Calculated properties

We ran HSE06 ΔSCF on r²SCAN+rVV10 geometries on a surface O atom (bonded to 2 Al, and to Zr of the adsorbate; 0.1 Å above the adsorbate-free surface's top heavy atom; one of 2 alike) beside the adsorbed product of the step O-H* + O-Zr(C5H5)(NMe2)2* → (O)2Zr(C5H5)(NMe2)* + HNMe2 (earlier: ZrCp(NMe2)3 binds at O-H and loses NMe2 as HNMe2) on hydroxylated α-Al$_2$O$_3$(0001) termination with 15.3 μ-OH/nm² (0.73 nm⁻² coverage) (remark: its lab check passed, but had no case like this; the product may have lower forms) and found that its O 1s BE (vs. E$_{vac}$ of the adsorbate-free surface, one-point calibration to experiment) is 533.87 eV and its oxygen 1s core-electron binding energy shift (ΔCEBE) from the same level in the substrate is -0.29 eV. We ran r²SCAN ΔSCF on r²SCAN+rVV10 geometries on an O atom (bonded to C and Si, and to Mo of the surface; one of 2 alike) of intact adsorbed SiPh(OMe)3 on bare Mo(110) (coverage 0.65 per nm²) (remark: its lab check passed, but had no case like this) and found that its O 1s binding energy (referenced to the Fermi level, calibrated to one measured line) is 533.31 eV. When a surface O atom (bonded to H and Hf, and to Ti of the adsorbate; 2.0 Å below the adsorbate-free surface's top heavy atom; one of 2 alike) beside intact adsorbed TiF4 on non-crystalline HfO$_2$ carrying 6.7 OH per nm² of surface (0.84 nm⁻² coverage) is calculated with PBEsol ΔSCF on r²SCAN+rVV10 geometries (remark: its lab check passed, but had no case like this; one small patch, and a learned potential made the glass; partly dissociated, with a bond stretched by over 18%; a bond of the surface opens), the O 1s BE (vs. E$_{vac}$ of the adsorbate-free surface, one-point calibration to experiment) is 536.07 eV and the oxygen 1s core-electron binding energy shift (ΔCEBE) from the same level in the substrate is 1.56 eV. We ran HSE06 ΔSCF on r²SCAN+rVV10 geometries on a surface O atom (bonded to C and Si, and to Hf of the adsorbate; 0.8 Å below the adsorbate-free surface's top heavy atom) beside intact adsorbed HfCl4 on α-cristobalite SiO$_2$(101) surface with 4.9 OCH$_3$ groups per nm² (0.61 nm⁻² coverage) (remark: its lab check passed, but had no case like this) and found that its O 1s BE (vs. E$_{vac}$ of the adsorbate-free surface, one-point calibration to experiment) is 538.07 eV and its oxygen 1s core-electron binding energy shift (ΔCEBE) from the same level in the substrate is 1.27 eV. We ran HSE06 ΔSCF on r²SCAN+rVV10 geometries on an O atom (in O2Ru; bonded to Ru) of reacted RuO4 (split into O2Ru (on Si) and 2 × O (on Si)) on fluorine-passivated Si(100)-2×1 surface with a single F on every dimer atom (0.85 nm⁻² coverage) (remark: its lab check passed, but had no case like this; other products may be lower; less sure, as electrons probably drifted into a level that the hole pulls down) and found that its O 1s BE (vs. E$_{vac}$ of the adsorbate-free surface, one-point calibration to experiment) is 536.65 eV. We ran PBEsol ΔSCF on r²SCAN+rVV10 geometries on an O atom (in HO2; bonded to H and O, and to Ti of the surface; donating an H bond to N) of reacted O3 (split into HO2 (with H from the slab, on Ti) and O (on Ti)) on TiN(111), with a full layer of NH in the places of the next N (coverage 1.08 per nm²) (remark: its lab check passed, but had no case like this; an idealized termination; other products may be lower) and found that its O 1s binding energy (referenced to the Fermi level, calibrated to one measured line) is 532.62 eV. We ran r²SCAN ΔSCF on r²SCAN+rVV10 geometries on an O atom (in C2H5O; bonded to C, and to 3 Zn of the surface) of the adsorbed product of the step OH* + EtOH → OEt* + H2O on hydroxyl-terminated wurtzite ZnO(0001) with bridging OH at a surface density of 5.6 nm⁻² (0.92 nm⁻² coverage) (remark: the slab has an unscreened polarization field; the slab's own field lowers the top's lines by roughly 0.2 eV against the substrate's; the product may have lower forms) and found that its O 1s BE (vs. E$_{vac}$ of the adsorbate-free surface, one-point calibration to experiment) is 534.25 eV, its oxygen 1s core-electron binding energy shift (ΔCEBE) from the same level in the substrate is 0.97 eV and its O 1s XPS shift due to initial-state effects, measured from the substrate's own peak is 0.32 eV. We ran r²SCAN ΔSCF on r²SCAN+rVV10 geometries on a surface O atom (bonded to 2 La, and to Zr of the adsorbate; 0.2 Å below the adsorbate-free surface's top heavy atom; one of 2 alike) beside the adsorbed product of the step O-H* + O-Zr(NEtMe)3* → (O)2Zr(NEtMe)2* + HNEtMe (earlier: Zr(NEtMe)4 binds at O-H and loses NEtMe as HNEtMe) on hydroxylated hexagonal La2O3(0001), with 10.0 OH per nm² (coverage 0.83 per nm²) (remark: its lab check passed, but had no case like this; one of several forms of this termination; the surface is metastable, as it has a lower form; the product may have lower forms; a little less sure, as it converged slowly) and found that its O 1s BE (vs. E$_{vac}$ of the adsorbate-free surface, one-point calibration to experiment) is 532.43 eV. We ran r²SCAN ΔSCF on r²SCAN+rVV10 geometries on an O atom (bonded to C and Ti; one of 2 alike) of intact adsorbed Ti(OMe)4 on bare (111)-oriented copper surface (1.14 nm⁻² coverage) (remark: its lab check passed, but had no case like this; the hole is probably overscreened in this small cell; a charge-transfer final state, so the main line may lie higher) and found that its O 1s binding energy (referenced to the Fermi level, calibrated to one measured line) is 531.69 eV. When an O atom (bonded to C, and to Zn of the surface; accepting an H bond from O) of intact adsorbed acetylacetone (enol) on bare zinc-blende ZnS(110) (0.82 nm⁻² coverage) is calculated with HSE06 ΔSCF on r²SCAN+rVV10 geometries (remark: its lab check passed, but had no case like this; less sure, as electrons probably drifted into a level that the hole pulls down), the O 1s BE (vs. E$_{vac}$ of the adsorbate-free surface, one-point calibration to experiment) is 537.71 eV. When an O atom (in O2; bonded to O, and to 2 Pd of the surface) of reacted O3 (split into O2 (on Pd) and O (on Pd)) on bare (111)-oriented palladium surface (0.95 nm⁻² coverage) is calculated with PBEsol ΔSCF on r²SCAN+rVV10 geometries (remark: other products may be lower), the O 1s binding energy (referenced to the Fermi level, calibrated to one measured line) is 531.42 eV. We ran r²SCAN ΔSCF on r²SCAN+rVV10 geometries on an O atom (in C4H10AlO; bonded to C and Al; accepting an H bond from O) of the adsorbed product of the step O-H* + AlMe2(OiPr) → O-AlMe(OiPr)* + CH4 on non-crystalline Ta$_2$O$_5$ carrying 4.7 OH per nm² of surface (0.79 nm⁻² coverage) (remark: its lab check passed, but had no case like this; one small patch, and a learned potential made the glass; the surface is metastable, as it has a lower form; the product may have lower forms) and found that its O 1s BE (vs. E$_{vac}$ of the adsorbate-free surface, one-point calibration to experiment) is 535.67 eV, its oxygen 1s core-electron binding energy shift (ΔCEBE) from the same level in the substrate is 0.44 eV, its O 1s XPS shift due to initial-state effects, measured from the substrate's own peak is -0.90 eV and its final-state component of the O 1s CLS (referenced to the substrate line) is 1.34 eV. We ran HSE06 ΔSCF on r²SCAN+rVV10 geometries on a surface O atom (bonded to H and In, and to Ga of the adsorbate; donating an H bond to O; 0.3 Å above the adsorbate-free surface's top heavy atom) beside the adsorbed product of the step O-GaEt2* + H2O → O-GaEt(OH)* + C2H6 (earlier: GaEt3 binds at O-H and loses Et as C2H6) on non-crystalline InGaZnO$_4$ carrying 6.9 OH per nm² of surface (0.86 nm⁻² coverage) (remark: its lab check passed, but had no case like this; one small patch, and a learned potential made the glass; the surface is metastable, as it has a lower form; the product may have lower forms) and found that its O 1s BE (vs. E$_{vac}$ of the adsorbate-free surface, one-point calibration to experiment) is 536.15 eV and its oxygen 1s core-electron binding energy shift (ΔCEBE) from the same level in the substrate is 1.62 eV. We ran PBEsol ΔSCF on r²SCAN+rVV10 geometries on an O atom (in CO2; bonded to C, and to Al of the surface) of reacted CO2 (turned into CH2NO2 (with NH2 from the slab, on Al)) on AlN(0001) with NH$_2$ (θ = 3/4) and NH$_3$ (θ = 1/4) coadsorbed on separate top-layer Al atoms (1.00 nm⁻² coverage) (remark: its lab check passed, but had no case like this; the slab has an unscreened polarization field; the slab's own field lowers the top's lines by roughly 0.55 eV against the substrate's; other products may be lower) and found that its O 1s BE (vs. E$_{vac}$ of the adsorbate-free surface, one-point calibration to experiment) is 536.14 eV. We ran RPBE ΔSCF on r²SCAN+rVV10 geometries on an O atom (in Cl3OW; bonded to W) of reacted WOCl4 (split into Cl3OW (on Ir and O) and Cl (on Ir)) on Ir(111) with one fcc-bound O atom per four top-layer Ir atoms (2×2 periodicity) (0.98 nm⁻² coverage) (remark: its lab check passed, but had no case like this; other products may be lower) and found that its O 1s binding energy (referenced to the Fermi level, calibrated to one measured line) is 530.34 eV. We ran PBEsol ΔSCF on r²SCAN+rVV10 geometries on a surface O atom (bonded to 3 W, and to Mo of the adsorbate; 0.1 Å above the adsorbate-free surface's top heavy atom) beside the adsorbed product of the step MoO2Cl2 → MoO2Cl* + Cl* on W(110)-(2×1)-O (θ = 1/2, 3-fold hollow sites) (0.88 nm⁻² coverage) (remark: its lab check passed, but had no case like this; the product may have lower forms) and found that its O 1s binding energy (referenced to the Fermi level, calibrated to one measured line) is 531.27 eV. When an O atom (bonded to 2 Zr at 2.14 to 2.18 Å and 2 Hf at 2.18 to 2.19 Å; 2.8 Å from the defect's centre; 4.3 Å into the orthorhombic Hf0.5Zr0.5O2 from the electrode's outer plane that the polarization points towards) at an O vacancy (1.5 Å outside the electrode's outer plane that the polarization points towards) in a stack of TiN(111)/o-Hf$_{0.5}$Zr$_{0.5}$O$_2$/TiN(111) heterostructure with extra O at an areal density of 5.6 nm⁻² is calculated with LAK ΔSCF on r²SCAN geometries (remark: atoms' shifts narrowly missed their lab check; one small model of the interface; the oxide has a head-to-head domain wall; includes a wider rearrangement of the stack; atoms move off their sites; the oxide's binding energies are probably too high), the O 1s BE (vs. E$_F$, calibrated to one measured line) is 531.67 eV. We ran PBEsol ΔSCF on r²SCAN+rVV10 geometries on an O atom (bonded to H and P; donating an H bond to O; one of 2 alike) of intact adsorbed BuPO3H2 on O(2×2)/Ru(0001) surface with hcp-site O at 1/4 ML coverage (0.57 nm⁻² coverage) (remark: its lab check passed, but had no case like this) and found that its O 1s binding energy (referenced to the Fermi level, calibrated to one measured line) is 532.66 eV. When an O atom (bonded to N and Ga of the surface) of adsorbed atomic O on clean GaN(10$\bar{1}$0) surface (1.01 nm⁻² coverage) is calculated with PBEsol ΔSCF on r²SCAN+rVV10 geometries (remark: its lab check passed, but had no case like this), the O 1s BE (vs. E$_{vac}$ of the adsorbate-free surface, one-point calibration to experiment) is 535.66 eV. We ran r²SCAN ΔSCF on r²SCAN+rVV10 geometries on an O atom (bonded to Ru, and to Si of the surface; one of 2 alike) of intact adsorbed RuO4 on (2×1)-reconstructed Si$_{0.5}$Ge$_{0.5}$(100) with each dimer atom capped by a single Cl (0.82 nm⁻² coverage) (remark: its lab check passed, but had no case like this; one random arrangement of the alloy; at best metastable, as a reacted form is lower; a bond of the surface opens; less sure, as electrons probably drifted into a level that the hole pulls down) and found that its O 1s BE (vs. E$_{vac}$ of the adsorbate-free surface, one-point calibration to experiment) is 536.58 eV. When an O atom (in C12H10Co2O6; bonded to C; one of 5 alike) of reacted dicobalt hexacarbonyl tert-butylacetylene (rearranged) on surface-hydroxylated m-ZrO$_2$($\bar{1}$11) (4.5 OH_br/nm²) (0.75 nm⁻² coverage) is calculated with HSE06 ΔSCF on r²SCAN+rVV10 geometries (remark: its lab check passed, but had no case like this; other products may be lower; less sure, as electrons probably drifted into a level that the hole pulls down), the O 1s BE (vs. E$_{vac}$ of the adsorbate-free surface, one-point calibration to experiment) is 538.81 eV and the oxygen 1s core-electron binding energy shift (ΔCEBE) from the same level in the substrate is 4.17 eV. When a surface O atom (bonded to 3 In, and to Hf of the adsorbate; 0.2 Å above the adsorbate-free surface's top heavy atom) beside intact adsorbed HfCl4 on adsorbate-free In$_2$O$_3$(111) in the bixbyite structure (0.56 nm⁻² coverage) is calculated with HSE06 ΔSCF on r²SCAN+rVV10 geometries (remark: its lab check passed, but had no case like this; partly dissociated, with a bond stretched by over 18%; at best metastable, as a reacted form is lower), the O 1s BE (vs. E$_{vac}$ of the adsorbate-free surface, one-point calibration to experiment) is 535.59 eV and the oxygen 1s core-electron binding energy shift (ΔCEBE) from the same level in the substrate is 0.68 eV. We ran HSE06 ΔSCF on r²SCAN+rVV10 geometries on an O atom (in C5CrO5; bonded to C; 5.1 Å above the adsorbate-free surface's top heavy atom) of the adsorbed product of the step Cr(CO)6 → Cr(CO)5* + CO on β-Si$_3$N$_4$(0001) (6.0 NH$_2$/nm², 6.0 NH/nm²) (0.67 nm⁻² coverage) (remark: its lab check passed, but had no case like this; the product may have lower forms) and found that its O 1s BE (vs. E$_{vac}$ of the adsorbate-free surface, one-point calibration to experiment) is 536.81 eV. When a surface O atom (bonded to H and Ga, and to Ga of the adsorbate; 0.3 Å below the adsorbate-free surface's top heavy atom) beside the adsorbed product of the step O-GaEt2* + O3 → O-GaEt(CH2CH2-OOOH)* (earlier: GaEt3 binds at O-H and loses Et as C2H6) on hydroxylated β-Ga$_2$O$_3$(010) (5.8 terminal OH/nm², 5.8 bridging OH/nm²) (0.73 nm⁻² coverage) is calculated with r²SCAN ΔSCF on r²SCAN+rVV10 geometries (remark: its lab check passed, but had no case like this; the product may have lower forms), the O 1s BE (vs. E$_{vac}$ of the adsorbate-free surface, one-point calibration to experiment) is 537.44 eV, the oxygen 1s core-electron binding energy shift (ΔCEBE) from the same level in the substrate is 1.70 eV, the O 1s XPS shift due to initial-state effects, measured from the substrate's own peak is 0.83 eV and the final-state component of the O 1s CLS (referenced to the substrate line) is 0.87 eV.